We ran DFT (r2SCAN) on a neutral O vacancy defect in TiSn4O10 in P-1 (Wyckoff 2i, x = 0.29, y = 0.42, z = 0.14, oxygen-rich growth) and found that its ΔEf is 4.37 eV.
When a neutral Ni vacancy defect in Ni5Al3 in Cmmm (Wyckoff position 4h (0.28, 0, 0.5), in the Ni-rich limit) is calculated with DFT (r2SCAN), the ΔEf is 1.49 eV.
We ran r2SCAN+U on a neutral O vacancy defect in Mn2SiO4 in Pnma (O-rich growth conditions, 4c site at fractional coordinates (0.05, 0.25, 0.71)) and found that its ΔEf is 5.83 eV.
We ran r2SCAN+rVV10 on a neutral In vacancy defect in In2TeS2 in I41md (In-rich chemical potentials) and found that its ΔEf is 3.53 eV.
We ran r2SCAN+rVV10 on a neutral Yb vacancy defect in YbBi2 in Cmcm (Yb-rich chemical potentials) and found that its ΔEf is 2.45 eV.
We ran DFT (r2SCAN) on a neutral Ge vacancy defect in LaCrGe3 in P63/mmc (Ge-rich chemical potentials) and found that its ΔEf is 0.66 eV.
When a neutral Ga vacancy defect in YTi2Ga4 in I4/mmm (Ga-rich chemical potentials) is calculated with DFT (r2SCAN), the ΔEf is 2.15 eV.
When a neutral Mg vacancy defect in Y5Mg8Cu5 in Pmma (2f site (0.25, 0.5, 0.54), under Mg-rich conditions) is calculated with DFT (r2SCAN) (remark: ends as Cu on Mg's site beside a vacancy of Cu), the ΔEf is 1.03 eV.